Computed values

compound, symmetry, system, functional, remark, result
clean Cu(111), -, "C atom (bonded to 3 H and Si; one of 2 alike) of intact adsorbed SiH2Me2, coverage 1.14 per nm²", r2SCAN on r2SCAN+rVV10 geometries, -, Bader effective charge of carbon in the ground state -0.74 e; Bader charge of C with the core hole (hole charge included) -1.39 e; change in adsorbate Bader electron population from the ground state to the core-hole state (overestimates electron transfer) 0.55
bixbyite In2O3, "Ia-3, No. 206", "substitutional C on the O site, charge +3, spin 1/2, about C1 symmetry, nucleus: In with 5 O at 2.09 to 2.14 Å, 3.64 Å from the atom with the most spin", PBEsol on HSE06 geometries, this charge is never the stable one, CQ(¹¹⁵In) 212 MHz; spin-up minus spin-down electron count in the atom's Voronoi cell 0.006 electrons